DFT results

C14H12N2O6Zn in C2/c by r²SCAN+rVV10 -> band gap pressure coefficient -16.7 meV/GPa, calculated ∂Eg/∂(ln V) 0.47 eV, calculated derivative of the smallest direct gap with respect to ln V 0.50 eV, bulk modulus under hydrostatic loading 28.4 GPa
neodymium perchlorate in P63/m by DFT (r2SCAN) (remark: 4f levels left out) -> band gap pressure coefficient 99.2 meV/GPa, calculated ∂Eg/∂(ln V) -2.67 eV, calculated derivative of the smallest direct gap with respect to ln V -2.95 eV, bulk modulus under hydrostatic loading 26.9 GPa
C11H18N2Sn in P-1 by r²SCAN+rVV10 -> band gap pressure coefficient -71.7 meV/GPa, calculated ∂Eg/∂(ln V) 0.85 eV, calculated derivative of the smallest direct gap with respect to ln V 0.85 eV, bulk modulus under hydrostatic loading 11.9 GPa
LiPdCl4 in P-1 by r²SCAN+rVV10 -> band gap pressure coefficient -28.4 meV/GPa, calculated ∂Eg/∂(ln V) 0.60 eV, calculated derivative of the smallest direct gap with respect to ln V 0.67 eV, volume dependence of the magnetic moment, ∂ln m/∂ln V 0.10, bulk modulus under hydrostatic loading 21.1 GPa
MnCr(PO4)2 in P21/m by r²SCAN+U -> band gap pressure coefficient 19.9 meV/GPa, calculated ∂Eg/∂(ln V) -1.49 eV, calculated derivative of the smallest direct gap with respect to ln V -0.17 eV, volume dependence of the magnetic moment, ∂ln m/∂ln V 0.09, bulk modulus under hydrostatic loading 75.0 GPa
Y2TeS2 in P-3m1 by r²SCAN+rVV10 -> band gap pressure coefficient -6.7 meV/GPa, calculated ∂Eg/∂(ln V) 0.45 eV, calculated derivative of the smallest direct gap with respect to ln V 1.78 eV, bulk modulus under hydrostatic loading 67.6 GPa
Hf2MoO6 in P-1 by r²SCAN+U -> band gap pressure coefficient -0.5 meV/GPa, calculated ∂Eg/∂(ln V) 0.12 eV, calculated derivative of the smallest direct gap with respect to ln V 0.18 eV, volume dependence of the magnetic moment, ∂ln m/∂ln V 0.23, bulk modulus under hydrostatic loading 235 GPa
EuMg2Bi2 in P-3m1 by r²SCAN+rVV10 -> band gap pressure coefficient -50.6 meV/GPa, calculated ∂Eg/∂(ln V) 1.99 eV, calculated derivative of the smallest direct gap with respect to ln V 1.63 eV, volume dependence of the magnetic moment, ∂ln m/∂ln V 0.02, bulk modulus under hydrostatic loading 39.4 GPa
KLaSiS4 in P21/m by r²SCAN+rVV10 -> band gap pressure coefficient -71.6 meV/GPa, calculated ∂Eg/∂(ln V) 1.94 eV, calculated derivative of the smallest direct gap with respect to ln V 2.11 eV, bulk modulus under hydrostatic loading 27.2 GPa
Mg2PdF8 in C2/m by DFT (r2SCAN) -> band gap pressure coefficient 23.2 meV/GPa, calculated ∂Eg/∂(ln V) -1.82 eV, calculated derivative of the smallest direct gap with respect to ln V -1.23 eV, bulk modulus under hydrostatic loading 78.4 GPa
ordered ZnGeAs1.5P0.5 in C2 by DFT (r2SCAN) -> band gap pressure coefficient 91.5 meV/GPa, calculated ∂Eg/∂(ln V) -6.71 eV, calculated derivative of the smallest direct gap with respect to ln V -6.71 eV, bulk modulus under hydrostatic loading 73.3 GPa
terbium formate in R3m by DFT (r2SCAN) (remark: 4f levels left out) -> band gap pressure coefficient -18.6 meV/GPa, calculated ∂Eg/∂(ln V) 1.73 eV, calculated derivative of the smallest direct gap with respect to ln V 1.73 eV, bulk modulus under hydrostatic loading 92.9 GPa
HoMoO4F in P21/c by DFT (r2SCAN) (remark: 4f levels left out) -> band gap pressure coefficient 5.0 meV/GPa, calculated ∂Eg/∂(ln V) -0.48 eV, calculated derivative of the smallest direct gap with respect to ln V -0.44 eV, bulk modulus under hydrostatic loading 95.7 GPa
ordered AlTeBr0.5Cl0.5 in Cm by r²SCAN+rVV10 -> band gap pressure coefficient -72.1 meV/GPa, calculated ∂Eg/∂(ln V) 0.90 eV, calculated derivative of the smallest direct gap with respect to ln V -0.24 eV, bulk modulus under hydrostatic loading 12.5 GPa
BaSb2S4 in Cmcm by r²SCAN+rVV10 -> band gap pressure coefficient -54.2 meV/GPa, calculated ∂Eg/∂(ln V) 3.31 eV, calculated derivative of the smallest direct gap with respect to ln V 3.31 eV, bulk modulus under hydrostatic loading 61.0 GPa
post-aragonite strontium carbonate by DFT (r2SCAN) -> band gap pressure coefficient 6.1 meV/GPa, calculated ∂Eg/∂(ln V) -0.42 eV, calculated derivative of the smallest direct gap with respect to ln V -0.74 eV, bulk modulus under hydrostatic loading 67.9 GPa [experiment: SrCO3 (strontianite, Pnma): bulk modulus 58 GPa (isothermal, pressure derivative assumed 4, DAC compression)]